DFT results

With r²SCAN, we obtain for a cubic RhNiCuGa(110) slab in No. 216 (6.1 Å film) a D(E) averaged from about 0.2 eV below to about 0.2 eV above E$_{F}$ of 0.888 states/eV per atom.
Calculations on a neutral antimony-on-tellurium antisite (Sb$_\text{Te}$) (site 5 of 5) in monoclinic ordered BiSbS$_{0.5}$Te$_{2.5}$ in No. 8 (30-atom cell, from the pure elements) with PBEsol+D3 (remark: doubtful: it includes the strain energy of another functional's geometry) yield a formation energy of 0.63 eV.
With SCAN+rVV10, we obtain for Pt2Te in P63/mmc a D(E) averaged from about 0.2 eV below to about 0.2 eV above E$_{F}$ of 0.443 states/eV per atom.
With LDA, we obtain for a nanosheet of TeSe$_{2}$ a conduction band minimum below the vacuum level of 5.45 eV.
With HSE06, we obtain for orthorhombic SrAu$_{2}$SnS$_{4}$ in No. 23 a V/N of 26.6 Å³ per atom.
With MS0, we obtain for germanium at the boron position (Ge$_\text{B}$) in monoclinic GaAlBN$_{3}$ in No. 4 (1 in 6) (remark: doubtful: it includes the strain energy of another functional's geometry) a substitution energy E$_{sub}$ of 4.75 eV.
Calculations on PuSe in Fm-3m with LDA yield a D(E) averaged from about 0.4 eV below to about 0.4 eV above E$_{F}$ of 3.061 states/eV per atom, a degree of spin polarisation around E$_{F}$ of 89.61 % and a highest spin moment of any atom of 4.988 μB.
With rVV10, we obtain for hexagonal ordered MoS$_{0.5}$SeTe$_{0.5}$ in No. 187 a bulk modulus B of 49 GPa.
Calculations on a neutral iodine-on-copper antisite (I$_\text{Cu}$) in a sheet of CuI (36-atom cell) with PBEsol (remark: doubtful: the moment doesn't fit the electron count, so bands are partly filled on this k-mesh) yield a total spin moment per cell of 0.718 μB and a highest spin moment of any atom of 0.275 μB.
Calculations on a neutral Ta-on-Sn antisite in TaSn2S4Se2 in C2/m (27-atom cell) with HSE06+D3(BJ) yield a D(E) averaged from about 0.4 eV below to about 0.4 eV above E$_{F}$ of 0.244 states/eV per atom.
Calculations on tetragonal Y$_{2}$IrNi$_{3}$As$_{4}$ in No. 115 with SCAN+rVV10 yield a D(E) averaged from about 0.4 eV below to about 0.4 eV above E$_{F}$ of 0.465 states/eV per atom.
With r2SCAN+D3(BJ), we obtain for orthorhombic V$_{5}$Al in No. 65 a D(E) averaged from about 0.4 eV below to about 0.4 eV above E$_{F}$ of 0.968 states/eV per atom.
With vdW-DF3-opt2, we obtain for a nanosheet of monoclinic PdTaF$_{6}$ in No. 12 (2 layers) (remark: doubtful: the average over energy may be far from the value at the Fermi level itself, and can even change the other way) a D(E) averaged from about 0.2 eV below to about 0.2 eV above E$_{F}$ of 0.618 states/eV per atom.
Calculations on the neutral silicon vacancy (V$_\text{Si}$) (4-fold site) in orthorhombic RhSi$_{2}$ in No. 64 (48-atom cell) with HSE06 yield a D(E) averaged from about 0.4 eV below to about 0.4 eV above E$_{F}$ of 0.267 states/eV per atom.
With PBEsol, we obtain for tetragonal YScCu$_{2}$O$_{2}$Te$_{2}$ in No. 99 a V/N of 17.2 Å³ per atom.
With r²SCAN, we obtain for selenium at the aluminum position (Se$_\text{Al}$) in NiAs-type AlAs in No. 194 (1 in 18) an a of 3.760 angstrom, a lattice constant c of 5.984 angstrom, a mean dopant–neighbour distance over the 6 closest atoms of 2.701 angstrom and a per-atom volume change ΔV/V$_{0}$ of 1.292 %.